Simulation summary

## tetragonal Y2Sr2O5 in P4/mmm, tetragonal
DFT (LDA) results
computed E_gap: 2.01 eV